Q: What does r²SCAN+D3(BJ)-ATM give for Ti3C2Si (P63/mmc)?
A: The density of states within about 0.4 eV of the Fermi level is 0.295 states/eV per atom.

Task: estimate the GGA-PBEsol result for a substitutional cobalt impurity at the germanium site (Co_Ge) (6-fold site) in titanite-type CaGe2O5 (C2/c, no. 15) (1 in 8).
Answer: calculated gap between filled and empty levels 0.378 eV

Q: What does HSE06+D3 give for a 2D slab of Bi2Se2Te (R3m, no. 160) (1 layer)?
A: The cleavage energy is 0.25 J/m2.

Q: What does GGA-PBEsol give for a (0001)-oriented VSn2 surface (P6_222, no. 180) (12.1 Å film) (remark: doubtful)?
A: The mean distance to the nearest neighbour is 2.797 Å, the distance between the film's outermost nuclei is 10.10 Å and the shortest distance between two atoms is 2.721 Å.

Q: What does HSE06 give for Ni substituting for Mg in Mg2Sc6O (Fm-3m) (1 in 8) (remark: doubtful: it includes the strain energy of another functional's geometry)?
A: The substitution energy is -0.02 eV.

Q: What does HSE03 give for the (11-20) surface of Y2Ni2Te (P-6m2) (4.0 Å film)?
A: The density of states within about 0.2 eV of the Fermi level is 0.555 states/eV per atom.

Task: estimate the HSE06+D3(BJ) result for Cl substituting for Se in 2H-NbSe2 (P63/mmc) (1 in 16) (remark: doubtful: the cells may differ in a second way, such as a distortion that only some of them made, so their differences needn't come from the stated change).
Answer: density of states within about 0.4 eV of the Fermi level 0.433 states/eV per atom

Task: estimate the GGA-PBEsol result for a neutral manganese-on-palladium antisite defect (Mn_Pd) (next to 2 Mn and 10 Pd) in MnPd8 (I4/mmm, no. 139) (27-atom cell).
Answer: density of states within about 0.4 eV of the Fermi level 1.139 states/eV per atom, spin polarisation near the Fermi level 18.62 %, net spin moment of the cell 19.75 μB and largest spin moment on one atom 3.885 μB

Q: What does HISS give for a 2D slab of ScSbSe3 (P2_1/m, no. 11) (1 layer)?
A: The ionization energy is 5.86 eV.

Task: estimate the MACE-MPA-0 (machine-learned potential) result for a (10-10)-oriented Mn2AlO6 surface (P-31m, no. 162) (4.1 Å film).
Answer: surface energy 1.86 J/m2

Task: estimate the HSE06 result for a (111)-oriented Sc2CrH6 surface (Fm-3m, no. 225) (11.2 Å film).
Answer: ionization energy 3.51 eV

Task: estimate the AM05 result for a neutral selenium-on-lead antisite defect (Se_Pb) (site 1 of 4) in Pb8S4SeTe3 (P-1, no. 2) (32-atom cell).
Answer: calculated widest gap near the Fermi level 0.289 eV and calculated gap between filled and empty levels 0.289 eV

Q: What does r²SCAN give for Ir4Al3Sn3 (P2/m, no. 10)?
A: The mean distance from Al to its 6 nearest neighbours is 2.705 Å.

Task: estimate the PBEsol+DMFT result for CoNiGe (Pmc21).
Answer: largest lasting moment of a d shell in the paramagnet 0.285 μB and largest instantaneous moment of a d shell 1.426 μB

Q: What does r²SCAN give for a (010)-oriented Ga3Al2P4Sb surface (Imm2, no. 44) (4.0 Å film)?
A: The mean distance to the nearest neighbour is 2.317 Å, the distance between the film's outermost nuclei is 4.571 Å and the shortest distance between two atoms is 2.267 Å.

Task: estimate the HSE03 result for Zr5NbBC4 (C2/m).
Answer: volume 13.9 Å³/atom

Q: What does HSE06+D3 give for a 2D slab of ScOCl (scandium oxychloride) (Pmmn, no. 59) (1 layer)?
A: The electron affinity is 3.26 eV.

Task: estimate the r²SCAN result for a sheet of Mg2VBr6 (C2/m) (2 layers).
Answer: ionization energy 5.39 eV

Q: What does PBEsol+D3(BJ)+SOC give for a (100)-oriented Ti2Ga5 surface (P4/mbm, no. 127) (4.5 Å film)?
A: The density of states within about 0.2 eV of the Fermi level is 1.231 states/eV per atom.

Q: What does GGA-PBEsol give for the (001) surface of YNi2Zn (Pmma) (13.0 Å film)?
A: The surface energy is 1.04 J/m2.

Task: estimate the HSE06+D3(BJ) result for a 2D slab of AgBrCl (P2_1/m, no. 11) (1 layer).
Answer: density of states within about 0.2 eV of the Fermi level 0.871 states/eV per atom

Task: estimate the r²SCAN result for a (100)-oriented Ti2RuNiGe2 surface (Pmn2_1, no. 31) (5.7 Å film) (remark: doubtful: the cells may differ in a second way, such as a distortion that only some of them made, so their differences needn't come from the stated change).
Answer: surface energy 2.13 J/m2

Task: estimate the r²SCAN0 result for Ge substituting for Al in AlNbO4 (I41md) (1 in 6).
Answer: calculated widest gap near the Fermi level 2.347 eV, calculated gap between filled and empty levels 2.179 eV, net spin moment of the cell 1 μB and largest spin moment on one atom 0.534 μB

Q: What does HSE06 give for a (100)-oriented Ga3N2P surface (Imm2, no. 44) (5.1 Å film)?
A: The mean distance to the nearest neighbour is 1.966 Å, the distance between the film's outermost nuclei is 4.263 Å and the shortest distance between two atoms is 1.859 Å.

Q: What does PBEsol+D3(BJ) give for the (11-20) face of Mg3N2 (magnesium nitride) (R-3c, no. 167) (5.4 Å film) (remark: doubtful: it includes the strain energy of another functional's geometry)?
A: The surface energy is 2.05 J/m2.

Task: estimate the HSEsol result for the (100) surface of Ti2Ni (I4/mcm) (11.9 Å film).
Answer: work function 3.26 eV

Q: What does r²SCAN+D3(BJ) give for a (100)-oriented Ba2SrB2O6 surface (C2/m, no. 12) (8.5 Å film)?
A: The ionization energy is 4.13 eV.

Q: What does LDA give for a (100)-oriented VCr8 surface (I4/mmm, no. 139) (17.0 Å film) (remark: doubtful: a missing or small moment may come from starting with too little spin, or none)?
A: The density of states within about 0.2 eV of the Fermi level is 0.871 states/eV per atom.

Q: What does GGA-PBEsol give for Zr3Ti3Ta2N2 (Fmmm, no. 69)?
A: The bulk modulus is 177 GPa.

Task: estimate the HSE06+D3 result for AsOF (Pna2_1, no. 33).
Answer: calculated widest gap near the Fermi level 5.465 eV and calculated gap between filled and empty levels 5.465 eV

Q: What does PET-OMat-S (machine-learned potential) give for the (111) surface of Pd2P (Fm-3m) (9.8 Å film)?
A: The surface energy is 0.58 J/m2.

Task: estimate the HISS result for a (10-10)-oriented BaPdIn surface (P-62m, no. 189) (6.7 Å film) (remark: doubtful: it includes the strain energy of another functional's geometry).
Answer: surface energy 0.57 J/m2